Simulation summary

Task: estimate the r2SCAN-D4/SMD//B3LYP-D4 result for the aqueous cleavage of the Ti-N bond of Ti(NH2)3-NHTi(NH2)3 (a cluster model of a nitrogen-rich nitride of Ti) by F⁻ (3 further explicit waters, etchant at 1 mol/L, a path on which the metal first binds the new group) (remark: this method missed its lab check; includes the metal's uptake of water; the metal may hold too few waters; forms with a further bridge, which can be much lower, were left out).
Answer: Gibbs energy of the reactant complex relative to the separated reactants (25 °C) -268.9 kJ/mol, Gibbs energy of the first transition state relative to the separated reactants (Ti-F forms, 25 °C) -254.6 kJ/mol, Gibbs energy of the intermediate relative to the separated reactants (with the bond whole and a new group other than water on the metal, 25 °C) -305.0 kJ/mol and Gibbs energy of the product complex relative to the separated reactants (25 °C) -293.7 kJ/mol

Q: What does ωB97M-V/SMD//B3LYP-D4 give for Si-C bond breaking by HF2⁻ in the water-solvated Si(OH)2F-CH3 cluster model of a low-permittivity organosilicate (3 further explicit waters, etchant at 1 mol/L, direct path with no adduct) (remark: this method missed its lab check)?
A: The Gibbs energy of the reactant complex relative to the separated reactants (25 °C) is 9.8 kJ/mol, the Gibbs energy of the transition state relative to the separated reactants (Si-F forms, Si-C breaks and H transfer, 25 °C) is 142.7 kJ/mol and the Gibbs energy of the product complex relative to the separated reactants (25 °C) is -101.1 kJ/mol.

Q: What does ωB97M-V/C-PCM//B3LYP-D4 give for the aqueous cleavage of the Ti-N bond of Ti(OOH)(OH)2-NHTi(OH)3 (a cluster model of titanium nitride in peroxide) by water (3 further explicit waters, in pure water, hydrolysis) (remark: this method missed its lab check; includes the metal's uptake of water; the metal may hold too few waters; forms with a further bridge, which can be much lower, were left out)?
A: The Gibbs energy of the reactant complex relative to the separated reactants (25 °C) is -15.1 kJ/mol, the Gibbs energy of the transition state relative to the separated reactants (Ti-O forms, Ti-N breaks and H transfer, 25 °C) is 0.8 kJ/mol and the Gibbs energy of the product complex relative to the separated reactants (25 °C) is -80.1 kJ/mol.

Task: estimate the LC-ωPBE-D3(BJ)/SMD//B3LYP-D4 result for the HF-promoted aqueous-phase hydrolysis of the Ge-Si linkage in the GeH2(SiH3)-SiH3 cluster representing SiGe (3 further explicit waters, etchant at 1 mol/L, direct path with no adduct) (remark: this method missed its lab check).
Answer: Gibbs energy of the reactant complex relative to the separated reactants (25 °C) 28.7 kJ/mol, Gibbs energy of the transition state relative to the separated reactants (Si-F forms, Ge-O forms, Ge-Si breaks and H transfer, 25 °C) 190.6 kJ/mol and Gibbs energy of the product complex relative to the separated reactants (25 °C) 36.1 kJ/mol

Task: estimate the LC-ωPBE-D3(BJ)/SMD//B3LYP-D4 result for the aqueous cleavage of the Si-O bond of Si(OSiH3)2F-OSiH3 (a cluster model of SiO2) by NH2O⁻ (3 further explicit waters, etchant at 1 mol/L, associative path) (remark: this method missed its lab check).
Answer: Gibbs energy of the reactant complex relative to the separated reactants (25 °C) 25.6 kJ/mol, Gibbs energy of the first transition state relative to the separated reactants (Si-O forms and H transfer, 25 °C) 45.8 kJ/mol, Gibbs energy of the first intermediate relative to the separated reactants (adduct, 25 °C) -31.7 kJ/mol, Gibbs energy of the second transition state relative to the separated reactants (Si-O forms, 25 °C) 9.5 kJ/mol, Gibbs energy of the second intermediate relative to the separated reactants (adduct, 25 °C) -11.3 kJ/mol and Gibbs energy of the third transition state relative to the separated reactants (Si-O breaks, 25 °C) 25.2 kJ/mol

Q: What does ωB97M-V/SMD//B3LYP-D4 give for Si-Si bond scission by HF(aq) in SiH2(OH)-Si(SiH3)2GeH3 (a molecular model of SiGe) (3 further explicit waters, etchant at 1 mol/L, associative path) (remark: this method missed its lab check)?
A: The Gibbs energy of the reactant complex relative to the separated reactants (25 °C) is 22.7 kJ/mol, the Gibbs energy of the first transition state relative to the separated reactants (Si-F forms and 2 H transfers, 25 °C) is 53.6 kJ/mol, the Gibbs energy of the first intermediate relative to the separated reactants (adduct, 25 °C) is 49.0 kJ/mol, the Gibbs energy of the second transition state relative to the separated reactants (Si-Si breaks, 25 °C) is 53.3 kJ/mol, the Gibbs energy of the second intermediate relative to the separated reactants (with the bond broken and a new group on the center, 25 °C) is 42.7 kJ/mol and the Gibbs energy of the product complex relative to the separated reactants (25 °C) is -83.3 kJ/mol.

Task: estimate the r2SCAN-D4/SMD//B3LYP-D4 result for H3PO4-induced Si–O bond scission in Si(OSiH3)(CH3)2–OSiH3 (low-k OSG cluster model) in water (3 further explicit waters, etchant at 1 mol/L, direct path with no adduct) (remark: this method missed its lab check).
Answer: Gibbs energy of the reactant complex relative to the separated reactants (25 °C) 25.6 kJ/mol, Gibbs energy of the transition state relative to the separated reactants (Si-O forms, Si-O breaks and 4 H transfers, 25 °C) 91.7 kJ/mol and Gibbs energy of the product complex relative to the separated reactants (25 °C) 15.1 kJ/mol

Q: What does ωB97M-V/SMD//B3LYP-D4 give for the aqueous cleavage of the In-N bond of [In(OH)3-NH2]⁻ (a cluster model of InN in an alkali) by HF2⁻ (3 further explicit waters, etchant at 1 mol/L, a path on which the metal first binds the new group) (remark: this method missed its lab check; continuum solvation is poor at so high a charge; includes the metal's uptake of water; the metal may hold too few waters)?
A: The Gibbs energy of the reactant complex relative to the separated reactants (25 °C) is -46.4 kJ/mol, the Gibbs energy of the first transition state relative to the separated reactants (In-F forms, 25 °C) is -29.9 kJ/mol, the Gibbs energy of the first intermediate relative to the separated reactants (with the bond whole and a new group other than water on the metal, 25 °C) is -62.5 kJ/mol, the Gibbs energy of the second transition state relative to the separated reactants (In-F forms, 25 °C) is -55.7 kJ/mol, the Gibbs energy of the second intermediate relative to the separated reactants (with the bond whole and a new group other than water on the metal, 25 °C) is -75.3 kJ/mol and the Gibbs energy of the third transition state relative to the separated reactants (In-N breaks, 25 °C) is -45.8 kJ/mol.

Q: What does r2SCAN-D4/SMD//B3LYP-D4 give for Ge-O bond breaking by HBr(aq) in GeO2 modeled as a Ge(OH)3-OGe(OH)3 cluster (3 further explicit waters, etchant at 1 mol/L, its parts already together, associative path) (remark: this method missed its lab check)?
A: The Gibbs energy of the reactant complex relative to the separated reactants (25 °C) is -4.5 kJ/mol, the Gibbs energy of the first transition state relative to the separated reactants (Ge-Br forms, 25 °C) is 28.8 kJ/mol, the Gibbs energy of the first intermediate relative to the separated reactants (adduct, 25 °C) is 16.7 kJ/mol, the Gibbs energy of the second intermediate relative to the separated reactants (adduct, 25 °C) is 17.7 kJ/mol, the Gibbs energy of the third transition state relative to the separated reactants (Ge-O breaks, 25 °C) is 35.5 kJ/mol and the Gibbs energy of the product complex relative to the separated reactants (25 °C) is 17.0 kJ/mol.

Task: estimate the ωB97M-V/C-PCM//B3LYP-D4 result for W-O bond breaking by HF(aq) in WO3 modeled as a WO2(OH)-OWO2OH cluster (3 further explicit waters, etchant at 1 mol/L, a path on which the metal first binds the new group) (remark: this method missed its lab check; includes the metal's uptake of water; the metal may hold too few waters; forms with a further bridge, which can be much lower, were left out).
Answer: Gibbs energy of the reactant complex relative to the separated reactants (25 °C) -24.9 kJ/mol, Gibbs energy of the intermediate relative to the separated reactants (with the bond whole and a new group other than water on the metal, 25 °C) -71.9 kJ/mol, Gibbs energy of the second transition state relative to the separated reactants (W-O breaks, 25 °C) -18.9 kJ/mol and Gibbs energy of the product complex relative to the separated reactants (25 °C) -12.2 kJ/mol

Task: estimate the DLPNO-CCSD(T)/CBS//B3LYP-D4 plus ωB97M-V/SMD solvation result for Si-C bond breaking by HF2⁻ in the water-solvated Si(OSiH3)3-CH3 cluster model of a low-permittivity organosilicate (3 further explicit waters, etchant at 1 mol/L, associative path) (remark: this method missed its lab check).
Answer: Gibbs energy of the reactant complex relative to the separated reactants (25 °C) 37.2 kJ/mol, Gibbs energy of the first transition state relative to the separated reactants (Si-F forms, 25 °C) 68.6 kJ/mol, Gibbs energy of the intermediate relative to the separated reactants (adduct, 25 °C) 55.3 kJ/mol, Gibbs energy of the second transition state relative to the separated reactants (Si-C breaks and H transfer, 25 °C) 168.8 kJ/mol and Gibbs energy of the product complex relative to the separated reactants (25 °C) -89.6 kJ/mol

Task: estimate the DLPNO-CCSD(T)/CBS//B3LYP-D4 plus ωB97M-V/SMD solvation result for the wet-etch step in which aqueous H3O⁺ cleaves the Si-Si bond of the Si cluster model Si(SiH3)(OH)2-SiH3 by acid hydrolysis (3 further explicit waters, etchant at 1 mol/L, direct path with no adduct) (remark: this method missed its lab check; probably too high, as the hydronium must stay beside the bond).
Answer: Gibbs energy of the reactant complex relative to the separated reactants (25 °C) 32.3 kJ/mol, Gibbs energy of the transition state relative to the separated reactants (Si-O forms, Si-Si breaks and 3 H transfers, 25 °C) 150.5 kJ/mol and Gibbs energy of the product complex relative to the separated reactants (25 °C) -62.9 kJ/mol